| Compound | Space group | Case | Functional | Remark | Result |
|---|---|---|---|---|---|
| the aqueous cleavage of the Si-Si bond of SiH2(OH)-SiH2SiH3 (a cluster model of silicon) by HF | - | 3 further explicit waters, etchant at 1 mol/L, associative path | ωB97M-V/SMD//B3LYP-D4 | this method missed its lab check | Gibbs energy of the reactant complex relative to the separated reactants (25 °C) 23.0 kJ/mol; Gibbs energy of the first transition state relative to the separated reactants (Si-F forms and H transfer, 25 °C) 57.1 kJ/mol; Gibbs energy of the first intermediate relative to the separated reactants (adduct, 25 °C) 49.0 kJ/mol; Gibbs energy of the second transition state relative to the separated reactants (Si-Si breaks, 25 °C) 74.8 kJ/mol; Gibbs energy of the second intermediate relative to the separated reactants (with the bond broken and a new group on the center, 25 °C) 61.6 kJ/mol; Gibbs energy of the product complex relative to the separated reactants (25 °C) -98.0 kJ/mol |
| electron-impact production of F⁺ from gaseous BrF with neutral Br and 2 free electrons in the final state | - | - | r2SCAN-D4//ωB97X-D3(BJ) | not checked against measurements | thermochemical threshold energy at 0 K 20.06 eV |
| SrTiO3 in its perovskite form | - | (110) film clamped to the lattice of SrIrO3, space group Cc, pseudocubic axes a ≤ b, single domain at 0 K and fixed strain | r2SCAN+rVV10 with PBEsol's Born charges and ε∞ | this method missed its lab check; a very soft mode makes the permittivity uncertain normal to the film; the cell is polar, so this may be a frozen ferroelectric's response; its symmetry isn't settled; omits the quantum motion that keeps real SrTiO3 non-polar | lowest principal static permittivity 87.6; middle principal static permittivity 580; highest principal static permittivity 1380 |
| K + Fe system (two neutral atoms in free space) | - | zero of energy at infinitely separated atoms, lowest electronic state obtained | scalar-relativistic CCSD(T) | not checked against measurements | interaction energy (1.8 Å apart) 3.052 eV; interaction energy (2 Å apart) 1.543 eV; interaction energy (2.2 Å apart) 0.731 eV; interaction energy (2.4 Å apart) 0.257 eV |
| gaseous InOCl⁻ | - | doublet, anion of: chlorooxoindium | ωB97X-D3(BJ) | - | harmonic wavenumber (mode 1 of 3 in ascending order) 97 cm-1; harmonic wavenumber (mode 2 of 3 in ascending order) 238 cm-1; harmonic wavenumber (mode 3 of 3 in ascending order) 507 cm-1 |
| the gas-phase dissociative electron attachment e⁻ + BH2(NH2) → BH2 + NH2⁻ | - | - | CCSD(T)//ωB97X-D3(BJ) | not checked against measurements | thermochemical threshold energy at 0 K 5.29 eV |
| gas-phase ion-pair formation e⁻ + GaMe2(NiPr2) → GaMe(NiPr2)⁺ + CH3⁻ + e⁻ | - | - | ωB97M-V//ωB97X-D3(BJ) | not checked against measurements | thermochemical threshold energy at 0 K 8.67 eV |
| gas-phase reaction CoF2 + NH3 → CoF(NH2) + HF | - | - | ωB97M-V//PBE0-D3(BJ) in PySCF | not checked against measurements | reaction enthalpy at 298 K 67.7 kJ/mol |
| ZnGaInO4 | P2/m | point defect F_i, Ga and Zn ordered in rows, charge 0, spin 1/2, about Cs symmetry, nucleus: Ga with 4 O at 1.81 to 1.86 Å, 1.81 Å from the atom with the most spin | HSE06 | - | quadrupole coupling eQVzz/h of ⁶⁹Ga 17.4 MHz; field-gradient asymmetry η 0.07; net spin on the atom (in its Voronoi cell) -0.009 electrons; net s spin on the atom (in its PAW sphere) -0.004 electrons; net p spin on the atom (in its PAW sphere) -0.007 electrons; net d spin on the atom (in its PAW sphere) 0.002 electrons |
| vacuum-separated ZrO2 (011) slab containing 8 cation planes and constructed from the non-centrosymmetric orthorhombic structure (space group Pca2_1) | - | polar axis: c, adsorbed H2O: 2 per face, cell area: 38 Å² | r2SCAN+rVV10 | the same calculation in HSE06 missed its lab check; it may have no barrier to the lower form; sensitive to the arrangement of H; only metastable; the k-mesh can miss a band edge | ionisation energy (from the bulk band edge, polarization's positive face) 4.87 eV; ionisation energy (from the bulk band edge, polarization's negative face) 6.92 eV |
| oxygen vacancy in amorphous In–Ga–Zn–O (In:Ga:Zn = 5:1:6) | - | number of atoms: 162, sample index: 5 | HSE06 | a learned potential made the glass; not checked against measurements; the RPA puts such levels lower in energy | transition level below conduction band (+2/0, between each charge's most stable site) -0.34 eV |
| β-Ga2O3 | - | point defect O_i, defect charge 0, O site with CN = 3, host d(O–Ga) = 1.84–1.94 Å | r2SCAN | such values missed their lab check | initial-state O 1s binding-energy shift from the perfect crystal (one atom 3.0 Å from the defect's centre, the lower in value of 2 sorts there) 0.07 eV; initial-state O 1s binding-energy shift from the perfect crystal (one atom 3.0 Å from the defect's centre, the higher in value of 2 sorts there) 0.20 eV; initial-state O 1s binding-energy shift from the perfect crystal (one atom 3.1 Å from the defect's centre, the lower in value of 2 sorts there) -0.05 eV; initial-state O 1s binding-energy shift from the perfect crystal (one atom 3.1 Å from the defect's centre, the higher in value of 2 sorts there) 0.16 eV; initial-state O 1s binding-energy shift from the perfect crystal (one atom 3.2 Å from the defect's centre) 0.15 eV |
| hydroxylated monoclinic HfO2(-111), with 2.3 terminal OH and 2.3 bridging OH per nm² | - | surface Hf atom (bonded to 6 O, and to I of the adsorbate; 1.8 Å below the adsorbate-free surface's top heavy atom) beside the adsorbed product of the step O-H* + O-HfI3* → (O)2HfI2* + HI (earlier: HfI4 binds at O-H and loses I as HI), coverage 0.76 per nm² | HSE06 ΔSCF on r2SCAN+rVV10 geometries | its lab check passed, but had no case like this; the product may have lower forms; less sure for a transition metal in a compound | core-level Hf 4f7/2 binding-energy shift (relative to the substrate's own line) 0.07 eV |
| the aqueous cleavage of the Si-Si bond of Si(SiH3)(NH2)(OH)-SiH3 (a cluster model of silicon with nitrogen) by water | - | 3 further explicit waters, in pure water, associative path | LC-ωPBE-D3(BJ)/SMD//B3LYP-D4 | this method missed its lab check | Gibbs energy barrier at 25 °C (largest rise from the reactants or any minimum reached first) 66.7 kJ/mol; log10 of the Eyring rate per bond in s⁻¹ (25 °C, in pure water) 1.1 |
| AlAu | P21/m | point defect Al_i, Al dumbbell (split interstitial) centred on a lattice site of Al, axis roughly ⟨010⟩, cell angle β = 92° | RPBE + dilute-defect thermodynamics with r2SCAN vibrations | not checked against measurements | log10 of the equilibrium concentration per lattice site at 400 °C (stoichiometric crystal) -11.9; log10 of the equilibrium concentration per lattice site at 400 °C (0.2 at.% excess Al) -10.7; log10 of the equilibrium concentration per lattice site at 400 °C (0.2 at.% excess Au) -13.9 |
| vitreous Si4O5N2 | - | one HCl molecule, guest stationary in the most stable position of one cell, its centre 2.72 Å from the nearest atom of the empty glass, nearest guest–host pair H–O at 2.23 Å | r2SCAN+rVV10 | a learned potential made the glass; for the intact gas, which may also react with the glass | Bader charge of the molecule 0.02 e; bond length in the molecule 1.290 Å; largest displacement of an atom of the glass 0.20 Å; strain energy of the glass 0.11 eV |
| interstitial F in a TiN(001)/a-HfO2/TiN(001) stack | - | distance to the outermost electrode plane 1.7 Å, interface 1, sheet density 8.6×10¹³ cm⁻² | LAK | one site in one model | number of Bader electrons that the electrode gains from the defect -0.49; Bader charge of the F atom -0.80 e |
| Co(CO)(NO)* fragmentation step giving Co(CO)* + NO* on an Co(0001) slab | - | - | harmonic transition-state theory on optB88-vdW//rev-vdW-DF2 | the same calculation in rev-vdW-DF2 missed its lab check on barriers; a ligand is bound by another atom than usual | log10 of the forward rate constant in s⁻¹ (200 °C) 9.1; log10 of the forward rate constant in s⁻¹ (300 °C) 9.8; log10 of the forward rate constant in s⁻¹ (400 °C) 10.4 |
| ZrN | Fm-3m | vacancy-mediated Mn diffusion, substitutional on the N site, paired with V_N | r2SCAN | - | Bader charge of Mn (in the lowest state) -1.79 e; magnetic moment of Mn (in the lowest state) 0.0 μB; relaxation volume (in the lowest state) 11.8 Å³; shortest Mn-Zr distance (in the lowest state) 2.34 Å |
| bare (111) face of platinum | - | reaction MoOF4 → MoOF3* + F*, slab cell with a surface area of 1.07 nm² | r2SCAN+rVV10 | its electronic state is in doubt | Mo-F distance at the transition state (a bond that the reaction breaks) 2.84 Å; lower bound on the transition state's imaginary frequency 89 cm-1 |
| bare (110) face of molybdenum | - | reaction Ru(tmm)(CO)3 → C7H5O3Ru* + H* (by C-H scission; Ru(tmm)(CO)3 = tricarbonyl(trimethylenemethane)ruthenium) at a full inhibitor layer of ethanol (bound by EtOH → C2H5O* + ½ H2; 5.9 per nm²), less one molecule per cell,, slab cell with a surface area of 1.54 nm² | r2SCAN+rVV10 | not checked against measurements; the inhibitors move aside, over an unknown barrier; the reference layer relaxed to a lower form | reaction energy (from the separated reactants to the adsorbed products) -0.66 eV |
| dissociation of an isolated GaBr2I molecule into GaBrI and Br⁻ upon capture of a free electron | - | - | B2GP-PLYP-D3(BJ)//ωB97X-D3(BJ) | not checked against measurements | thermochemical threshold energy at 0 K 0.21 eV |
| polar orthorhombic (Pca21) ZrO2 with Sr on 3.12% of the cation sites and compensating vacancies on 1.56% of the O sites | - | (001) film at +2% biaxial strain, one quasi-random Zr31SrO63 cell, uniform polarization reversal with oxygen crossing the cation planes, through Pbcm | LDA | the same calculation in r2SCAN+rVV10 missed its lab check; real films switch at far lower fields | intrinsic coercive field from the path's steepest slope (forward) 14.4 MV/cm; intrinsic coercive field from the path's steepest slope (backward) 14.3 MV/cm |
| free-standing rutile (P42/mnm) GeO2(110) slab with 4 cation layers | - | 2×1 supercell, 2 × (NH substituted for O) per 36 Å² cell on each surface | one-shot HSE06 on r2SCAN+rVV10 orbitals and geometries | not checked against measurements; sensitive to the arrangement of H; the k-mesh can miss a band edge | electron affinity (from the bulk band edge, mean of both faces) 3.63 eV |
| a shorted capacitor of polar (Pca21) ZrO2 (111) between Si-ended CoSi2(111) electrodes | - | 6 cation planes thick, fluorite-type CoSi2 strained to fit the film, abrupt single-domain model, polarization counted from cubic fluorite | RPBE on r2SCAN+rVV10 geometries | the same calculation in r2SCAN+rVV10 missed its lab check; includes any change in the interface's bonding | change in the electron barrier on polarization switching (pointing away from the electrode minus toward it) -0.09 eV |
| AlNi | Pm-3m | vacancy-mediated Li diffusion, substitutional on the Al site, paired with an Al vacancy, chemical potentials limited by the elemental phases or spontaneous vacancy formation, competing compounds neglected | PBEsol on r2SCAN geometries | the same calculation in r2SCAN missed its lab check; an upper bound; diffusion in real samples may be far faster | activation energy of diffusion with equilibrium vacancies (Ni-rich) 2.96 eV; activation energy of diffusion with equilibrium vacancies (Al-rich) 4.08 eV |
| gas-phase reaction TaF2 → TaF + F | - | - | a collision-limit estimate on ωB97M(2)//PBE0-D3(BJ) | not checked against measurements; a ground state's spin is unsure; spin-orbit coupling is treated only roughly | log10 of an upper bound on the high-pressure rate constant in s⁻¹ (200 °C) -56.4; log10 of an upper bound on the high-pressure rate constant in s⁻¹ (300 °C) -43.7; log10 of an upper bound on the high-pressure rate constant in s⁻¹ (400 °C) -34.9 |
| the gas-phase dissociative electron attachment e⁻ + SnF3I → SnF3⁻ + I | - | - | B2GP-PLYP-D3(BJ)//ωB97X-D3(BJ) | not checked against measurements | thermochemical threshold energy at 0 K -1.67 eV |
| a-WO3 with 4.1 OH/nm² (W native oxide model) | - | reaction RuCpEt(CO)2 → Ru(C5H5)Et(CO)* + CO (RuCpEt(CO)2 = dicarbonyl(cyclopentadienyl)(ethyl)ruthenium), slab cell with a surface area of 1.46 nm² | rev-vdW-DF2//r2SCAN+rVV10 | not checked against measurements; may be too low, as electrons probably enter the slab's coarsely sampled conduction band; one patch of a glass that a learned potential made | reaction energy (from the separated reactants to the adsorbed products) 0.85 eV; reaction energy (from the separated reactants to the separated products) 0.99 eV; desorption energy of the gaseous product 0.14 eV |
| β-Si3N4 | - | point defect As_N, N site with 3 Si ligands, mean bond length 1.73 Å, net spin moment 1 μB when the charge is +1 and 0 μB when it is 0, metastable geometry at charge 0 | HISS | one charge is never the lowest (negative U); such values missed their lab check | emission width at 0 K (electron capture at charge +1) 0.63 eV; emission width at 0 K (hole capture at charge 0) 0.60 eV |
| w-AlN:Gd with Gd at 8.33% of cation sites | - | single-domain (0001) epitaxial film, +1% biaxial strain, alloy modeled by one Al44Gd4N48 SQS | r2SCAN | the same calculation in r2SCAN+rVV10 missed its lab check | piezoelectric constant d33,f of a clamped film (along its normal) 5.64 pm/V |
| gas-phase dissociative electron attachment e⁻ + VCl3(SMe) → VCl2(SMe)⁻ + Cl | - | - | r2SCAN-D4//ωB97X-D3(BJ) | not checked against measurements | thermochemical threshold energy at 0 K 1.52 eV |